Calculated properties

Ag3La3Si2Ge (P-6) / DFT (PBEsol) (remark: doubtful) / average DOS within approximately ±0.2 eV of the Fermi level: 0.189 states/eV per atom
MgBi (P-6m2) / RPBE / average DOS within approximately ±0.2 eV of the Fermi level: 0.520 states/eV per atom / ⟨v_F⟩: 10.20 10⁵ m/s
Cd5SSe2Te2 (Imm2) / TPSS (remark: doubtful) / average DOS within approximately ±0.2 eV of the Fermi level: 0.157 states/eV per atom
Al4CuRu (P4/mmm) / DFT-LDA / average DOS within approximately ±0.2 eV of the Fermi level: 0.347 states/eV per atom
GeHfCSn (R3m), pressure: 1 GPa / DFT (PBE) / average DOS within approximately ±0.2 eV of the Fermi level: 0.387 states/eV per atom / ⟨v_F⟩: 7.231 10⁵ m/s
NiPtTe2 (R3m), under biaxial strain of +2.25% in the (0001) plane, other dimensions fixed / optB88-vdW / average DOS within approximately ±0.2 eV of the Fermi level: 0.568 states/eV per atom / ⟨v_F⟩: 6.071 10⁵ m/s / ΔE vs. the undeformed cell: 12.35 meV atom⁻¹ / direction-averaged in-plane stress σ_ip (positive for tension): 3.886 GPa
Nb3TiN4 (P-6m2) / DFT-LDA / average DOS within approximately ±0.2 eV of the Fermi level: 0.348 states/eV per atom
PtAu (P-6m2), +1% uniaxial strain along [0001] / r2SCAN meta-GGA / average DOS within approximately ±0.2 eV of the Fermi level: 0.457 states/eV per atom / ⟨v_F⟩: 8.135 10⁵ m/s / ΔE vs. the undeformed cell: 0.980 meV atom⁻¹ / longitudinal stress in uniaxial tension (+) or compression (−): 1.668 GPa
NiPd2CoFe2 (Amm2) / r2SCAN meta-GGA / average DOS within approximately ±0.2 eV of the Fermi level: 0.655 states/eV per atom / electron spin polarization in an energy window around E_F: -56.36 % / maximum spin magnetic moment on a single atom: 3.216 Bohr magnetons
TiTaRuCu (F-43m) / r2SCAN meta-GGA / average DOS within approximately ±0.2 eV of the Fermi level: 0.672 states/eV per atom / ⟨v_F⟩: 2.687 10⁵ m/s
samarium monosulfide (Fm-3m), ε = +2% along [110], all other strain components zero / DFT (PBEsol) / average DOS within approximately ±0.2 eV of the Fermi level: 4.062 states/eV per atom / ⟨v_F⟩: 0.508 10⁵ m/s / electron spin polarization in an energy window around E_F: 95.82 % / maximum spin magnetic moment on a single atom: 5.477 Bohr magnetons / ΔE vs. the undeformed cell: 3.222 meV atom⁻¹ / longitudinal stress in uniaxial tension (+) or compression (−): 2.360 GPa
Nb2TaPbO6 (Amm2) / r2SCAN meta-GGA (remark: doubtful) / average DOS within approximately ±0.2 eV of the Fermi level: 0.318 states/eV per atom
Mo2WTaP4 (P-6m2) / DFT (PBEsol) / average DOS within approximately ±0.2 eV of the Fermi level: 0.807 states/eV per atom
Au2Na (Fd-3m), +0.75% uniaxial strain along [110] / DFT (PBEsol) / average DOS within approximately ±0.2 eV of the Fermi level: 0.227 states/eV per atom / ΔE vs. the undeformed cell: 0.338 meV atom⁻¹ / longitudinal stress in uniaxial tension (+) or compression (−): 0.736 GPa
HgAgNaO2 (I4mm), pressure: 2.5 GPa / r2SCAN meta-GGA / average DOS within approximately ±0.2 eV of the Fermi level: 0.098 states/eV per atom
Fe4CoPdNi2 (Amm2), +3% biaxial strain in the (001) plane / DFT (PBEsol) / average DOS within approximately ±0.2 eV of the Fermi level: 0.975 states/eV per atom / electron spin polarization in an energy window around E_F: -68.26 % / maximum spin magnetic moment on a single atom: 2.718 Bohr magnetons / ΔE vs. the undeformed cell: 20.39 meV atom⁻¹ / direction-averaged in-plane stress σ_ip (positive for tension): 8.883 GPa